## alpha-quartz SiO2 (P3221), C on O's site next to Ga on Si's site, charge 0, spin 1/2, about C1 symmetry, nucleus: O with 2 Si at 1.60 to 1.61 Å, 2.86 Å from the atom with the most spin
DD-PBE0 on HSE06 geometries results
a_iso(¹⁷O): -10.1 MHz
A_dip(¹⁷O) (A∥ = A_iso + 2A_dip): -2.01 MHz
¹⁷O NQCC: -5.54 MHz
net unpaired spin inside the atomic Voronoi polyhedron: 0.014 electrons

## transition state of the gas-phase ligand exchange Ir(C2H4)2Cp + AlCl3 → Ir(C2H4)2Cl + AlCpCl2, step 1 of 2 along the singlet reaction coordinate
ωB97X-D3(BJ) results
Ir-C bond length (bond that breaks during the reaction): 2.16 Å
iridium-carbon bond order from Mayer analysis for the bond that the reaction breaks: 1.99
Al-Cl bond length (bond that breaks during the reaction): 2.16 Å
aluminum-chlorine bond order from Mayer analysis for the bond that the reaction breaks: 0.94
Ir-Cl internuclear distance for the bond formed in going from reactants to products: 2.91 Å
Mayer bond order of the Ir–Cl bond formed in the reaction: 0.21

## the gas-phase dissociative electron attachment e⁻ + BO(OH) → BO + OH⁻
PBE0-D3(BJ)//ωB97X-D3(BJ) results
remark: not checked against measurements
0 K thermochemical threshold energy: 4.47 eV

## pair of neutral Ca and Ti atoms in vacuum, zero of energy at infinitely separated atoms, lowest electronic state obtained
scalar-relativistic ωB97M-V results
remark: not checked against measurements
potential energy of interaction with the atoms 1.1 Å apart: 53.64 eV
potential energy of interaction with the atoms 1.2 Å apart: 36.19 eV
potential energy of interaction with the atoms 1.3 Å apart: 24.46 eV
potential energy of interaction with the atoms 1.4 Å apart: 16.50 eV
potential energy of interaction with the atoms 1.5 Å apart: 11.18 eV
potential energy of interaction with the atoms 1.6 Å apart: 7.699 eV